Computed values

According to r²SCAN+rVV10, Y₂LaTe₃ (Immm) has an EFG V_zz (La) of -5.07 ×10²¹ V/m², a η of the EFG at La of 0.03, a magnitude of the La quadrupole coupling constant of 25.3 MHz, a maximum lanthanum nuclear quadrupole resonance (NQR) frequency of 5.41 MHz, an EFG V_zz (Y) of 1.38 ×10²¹ V/m² and a η of the EFG at Y of 0.15.